Calculated properties

tetragonal RuIrTeO6 (space group #102) by r2SCAN+rVV10 -> volume 11.3 Å3/atom
orthorhombic HfSi6 (space group #63) by r2SCAN -> volume 18.6 Å3/atom
monoclinic InZr2SiN5 (space group #8) by r2SCAN -> volume 12.3 Å3/atom
monoclinic NiPd2O5 (space group #12) by r2SCAN+U -> volume 11.7 Å3/atom